Calculated properties

rev-vdW-DF2 run on PtSe2/In2Te3 heterobilayer with polar α-In2Se3-type In2Te3, 2×2/√3×√3 stacking, 30° rotation, mismatch taken up by the polar layer, its sixfold-coordinated side facing PtSe2 and its dipole pointing away (remark: not checked against measurements) finished: E_VBM − E_vac (top side) = -5.676 eV, conduction band edge with respect to the vacuum level above the slab = -5.121 eV
HSE06 on r2SCAN+rVV10 geometries run on 6-layer WS2 with stacking sequence AbA-BcB-AbA-BcB-CaC-AbA, anion positions in capital letters, lowest atomic plane first (remark: not checked against measurements) finished: VBM at Γ relative to the vacuum level above = -5.596 eV, layer-projected weight of the valence band maximum (VBM) on layer 1 from the bottom = 1 %, layer-projected weight of the valence band maximum (VBM) on layer 2 from the bottom = 7 %, layer-projected weight of the valence band maximum (VBM) on layer 3 from the bottom = 17 %, layer-projected weight of the valence band maximum (VBM) on layer 4 from the bottom = 31 %, layer-projected weight of the valence band maximum (VBM) on layer 5 from the bottom = 33 %
rev-vdW-DF2 run on ZrSe2 under SnSSe (S-Sn-Se from the bottom), AbC BaC-stacked bilayer, anion positions in capital letters, lowest plane first, strained to remove the lattice mismatch (remark: not checked against measurements) finished: E_VBM − E_vac (top side) = -5.559 eV, conduction band edge with respect to the vacuum level above the slab = -5.367 eV
r2SCAN+rVV10 run on a bilayer of GaSe-type GaInSe2 (Se-In-Ga-Se from the bottom) on GaSe-type GaInSe2 (Se-Ga-In-Se from the bottom) in AbbA CbbC stacking, sites lettered from the bottom, anions in capitals (remark: not checked against measurements) finished: vacuum-aligned VBM (upper-side vacuum as zero, at 0.18 of the Γ-to-K path) = -5.738 eV, layer-projected weight of the valence band maximum (VBM) on layer 1 from the bottom = 50 %, layer-projected weight of the valence band maximum (VBM) on layer 2 from the bottom = 50 %, E_CBM at Γ w.r.t. the vacuum above the top surface = -4.196 eV, fraction of the CBM probability density in layer 1 from the bottom = 50 %, fraction of the CBM probability density in layer 2 from the bottom = 50 %
r2SCAN+rVV10 run on ZrSSe/HfSe2 van der Waals bilayer in AbC AbC stacking, upper ZrSSe layer with S facing HfSe2, Se facing vacuum and Zr in between, anion positions in capital letters, lowest plane first, strained to remove the lattice mismatch (remark: not checked against measurements) finished: VBM at Γ relative to the vacuum level above = -5.966 eV, layer-projected weight of the valence band maximum (VBM) on layer 1 from the bottom = 99 %, layer-projected weight of the valence band maximum (VBM) on layer 2 from the bottom = 1 %, conduction band edge at M with respect to the vacuum level above the slab = -5.215 eV, fraction of the CBM probability density in layer 1 from the bottom = 8 %, fraction of the CBM probability density in layer 2 from the bottom = 92 %
HSE06 on r2SCAN+rVV10 geometries run on parallel bilayer of Bi2Se3 in AbCaB AbCaB stacking, anion positions in capital letters, lowest atomic plane first (remark: not checked against measurements) finished: vacuum-aligned VBM (upper-side vacuum as zero, at 0.08 of the Γ-to-K path) = -6.109 eV, layer-projected weight of the valence band maximum (VBM) on layer 1 from the bottom = 50 %, layer-projected weight of the valence band maximum (VBM) on layer 2 from the bottom = 50 %, E_CBM at Γ w.r.t. the vacuum above the top surface = -4.958 eV, fraction of the CBM probability density in layer 1 from the bottom = 50 %, fraction of the CBM probability density in layer 2 from the bottom = 50 %
PBEsol run on a CuInP2S6-type monolayer of CuAlP2S6, relaxed from a polar start, dipole pointing up (remark: not checked against measurements; another form is lower than the polar one) finished: E_VBM − E_vac (top side) = -5.677 eV, conduction band edge with respect to the vacuum level above the slab = -3.464 eV
HSE06 on r2SCAN+rVV10 geometries run on CdI2-type PbBr2 bilayer with antiparallel AbC AcB stacking, anion positions in capital letters, lowest atomic plane first (remark: not checked against measurements) finished: K-point valence band edge referenced to the upper vacuum level = -7.599 eV, layer-projected weight of the valence band maximum (VBM) on layer 1 from the bottom = 3 %, layer-projected weight of the valence band maximum (VBM) on layer 2 from the bottom = 97 %, E_CBM at Γ w.r.t. the vacuum above the top surface = -4.008 eV, fraction of the CBM probability density in layer 1 from the bottom = 64 %, fraction of the CBM probability density in layer 2 from the bottom = 36 %
LDA run on bilayer of BiTeBr (Te-Bi-Br from the bottom) on BiTeBr (Br-Bi-Te from the bottom) in AcB CaB stacking, anion positions in capital letters, lowest atomic plane first (remark: not checked against measurements) finished: E_VBM − E_vac (top side) = -6.113 eV, conduction band edge with respect to the vacuum level above the slab = -5.042 eV
LDA run on monolayer SnSSe on monolayer GaSe, S-Sn-Se from the bottom, in AbbA BaC stacking, anion positions in capital letters, lowest plane first, strained to remove the lattice mismatch (remark: not checked against measurements) finished: E_VBM − E_vac (top side) = -5.725 eV, conduction band edge with respect to the vacuum level above the slab = -5.352 eV
rev-vdW-DF2 run on a bilayer of WSiGeN4 (N-Ge-N-W-N-Si-N from the bottom) on WSi2N4 in AbBcBbA CaAbAaC stacking, sites lettered from the bottom, anions in capitals, strained to a common lattice (remark: not checked against measurements) finished: E_VBM − E_vac (top side) = -4.806 eV, conduction band edge with respect to the vacuum level above the slab = -3.409 eV
LDA run on antiparallel GaSe-type AlSe/ZrS2 heterobilayer (AlSe on top) in AbC/BaaB stacking, anion positions in capital letters, lowest plane first, strained to remove the lattice mismatch (remark: not checked against measurements) finished: E_VBM − E_vac (top side) = -6.035 eV, conduction band edge with respect to the vacuum level above the slab = -5.460 eV
HSE06 on r2SCAN+rVV10 geometries run on bilayer of GaSe-type GaInS2 (S-Ga-In-S from the bottom) on HfSe2 in AbC BccB stacking, anion positions in capital letters, lowest plane first, strained to remove the lattice mismatch (remark: not checked against measurements) finished: VBM at Γ relative to the vacuum level above = -6.462 eV, layer-projected weight of the valence band maximum (VBM) on layer 1 from the bottom = 100 %, layer-projected weight of the valence band maximum (VBM) on layer 2 from the bottom = 0.00 %, conduction band edge at M with respect to the vacuum level above the slab = -5.259 eV, fraction of the CBM probability density in layer 1 from the bottom = 100 %, fraction of the CBM probability density in layer 2 from the bottom = 0.00 %
rev-vdW-DF2 run on a bilayer of PtSSe (Se-Pt-S from the bottom) on HfS2 in AbC AcB stacking, sites lettered from the bottom, anions in capitals, strained to a common lattice (remark: not checked against measurements) finished: E_VBM − E_vac (top side) = -6.560 eV, conduction band edge with respect to the vacuum level above the slab = -6.065 eV
PBEsol with spin-orbit coupling run on an α-In2Se3-type monolayer of AlInSSe2 (Se-Al-S-In-Se from the bottom), relaxed from a polar start, fourfold metal below and sixfold above (remark: not checked against measurements) finished: VBM at Γ relative to the vacuum level above = -5.967 eV, E_CBM at Γ w.r.t. the vacuum above the top surface = -4.985 eV
HSE06 on r2SCAN+rVV10 geometries run on NbOI2-type monolayer of NbOClBr (Cl above, Br below), polar initial guess, then relaxed (remark: not checked against measurements) finished: valence band maximum relative to the vacuum above (at X) = -6.820 eV, E_CBM at Y w.r.t. the vacuum above the top surface = -4.982 eV